First-principles data

Li2VO2(PO4) (Pna2_1) was studied in r2SCAN, where its rms vibrational amplitude of lithium along a single axis at T = 0 K equals 0.091 Å, its rms vibrational amplitude of vanadium along a single axis at T = 0 K equals 0.040 Å, its rms vibrational amplitude of phosphorus along a single axis at T = 0 K equals 0.041 Å and its rms vibrational amplitude of oxygen along a single axis at T = 0 K equals 0.058 Å. Within r2SCAN+rVV10, Ga2TeS2 (Cc) is found to have an rms vibrational amplitude of gallium along a single axis at T = 0 K of 0.045 Å, an rms vibrational amplitude of tellurium along a single axis at T = 0 K of 0.039 Å and an rms vibrational amplitude of sulfur along a single axis at T = 0 K of 0.057 Å. Within r2SCAN+U, CoMnV4O12 (P1) is found to have an rms vibrational amplitude of cobalt along a single axis at T = 0 K of 0.044 Å, an rms vibrational amplitude of manganese along a single axis at T = 0 K of 0.045 Å, an rms vibrational amplitude of vanadium along a single axis at T = 0 K of 0.042 Å and an rms vibrational amplitude of oxygen along a single axis at T = 0 K of 0.065 Å. Within r2SCAN+rVV10, Zn4MnTe5 (I-4) is found to have an rms vibrational amplitude of zinc along a single axis at T = 0 K of 0.050 Å, an rms vibrational amplitude of manganese along a single axis at T = 0 K of 0.051 Å and an rms vibrational amplitude of tellurium along a single axis at T = 0 K of 0.040 Å. Cu2CdGeSeS3 (Cm) was studied in r2SCAN, where its rms vibrational amplitude of copper along a single axis at T = 0 K equals 0.054 Å, its rms vibrational amplitude of cadmium along a single axis at T = 0 K equals 0.046 Å, its rms vibrational amplitude of germanium along a single axis at T = 0 K equals 0.041 Å, its rms vibrational amplitude of selenium along a single axis at T = 0 K equals 0.043 Å and its rms vibrational amplitude of sulfur along a single axis at T = 0 K equals 0.051 Å. AgIn2PSe2 (I-4m2) was studied in r2SCAN+rVV10, where its rms vibrational amplitude of silver along a single axis at T = 0 K equals 0.060 Å, its rms vibrational amplitude of indium along a single axis at T = 0 K equals 0.043 Å, its rms vibrational amplitude of phosphorus along a single axis at T = 0 K equals 0.051 Å and its rms vibrational amplitude of selenium along a single axis at T = 0 K equals 0.048 Å. lithium iodate (P6_3) was studied in r2SCAN, where its rms vibrational amplitude of lithium along a single axis at T = 0 K equals 0.090 Å, its rms vibrational amplitude of iodine along a single axis at T = 0 K equals 0.036 Å and its rms vibrational amplitude of oxygen along a single axis at T = 0 K equals 0.065 Å. Within r2SCAN, barium gallate (Cc) is found to have an rms vibrational amplitude of barium along a single axis at T = 0 K of 0.040 Å, an rms vibrational amplitude of gallium along a single axis at T = 0 K of 0.039 Å and an rms vibrational amplitude of oxygen along a single axis at T = 0 K of 0.059 Å.